Computed values

Ga3AlAs4 (space group Cm), neutral Ga-on-Al antisite, 32-atom cell, from the pure elements; SevenNet-l3i5 (machine-learned potential); defect formation energy 0.33 eV
α-caesium chloride (space group #221), (1 1 0) face, 5.6 Å thick film; PBE+D4; CBM depth below vacuum 1.10 eV
ordered Ge₁.₅Si₁.₅N₄ (space group #6), neutral N-site vacancy (site 4 of 8), 28-atom supercell, elemental reference states; MACE-MPA-0 (machine-learned potential); defect formation energy 4.69 eV
Ag12AlSiSb2 (space group Fmm2); PET-MAD-S 1.6 (machine-learned potential); Hill shear modulus 20.95 GPa; Young's modulus E in the Hill approximation 58.29 GPa; highest Gamma-point phonon wavenumber of the calculated cell 206.8 1/cm; ΔE_mix vs. Pmm2 Ag₆SiSb and Pmm2 Ag₆AlSb -0.796 meV atom⁻¹
K₂NaNb₃S₉ (space group #156); PBEsol (remark: doubtful: it includes the strain energy of another functional's geometry); ΔE_mix vs. R3m KNbS₃ and R3m NaNbS₃ -0.017 meV atom⁻¹
rock-salt lithium chloride, neutral Cl-site vacancy, simulation box of 54 atoms; PBE; net spin magnetic moment per cell 1 Bohr magnetons; maximum local spin moment 0.014 Bohr magnetons
wurtzite CdS (space group P63mc), (11-20) surface, 4.1 Å film; PBE0@PBE; CBM depth below vacuum 3.16 eV; vs experiment: CdS (P63mc): electron affinity 4.5 eV
ditantalum pentoxide (space group #65), (0 1 0) face, 6.5 Å thick film; PBEsol; CBM depth below vacuum 3.77 eV; vs experiment: Ta2O5 (phase not stated): electron affinity 3.3 eV